Crystal	Symmetry	System	Functional	Bulk modulus [GPa]
PtNiCo2Fe2	P4mm	1 + 1 superlattice	MACE-MPA-0 (machine-learned potential)	188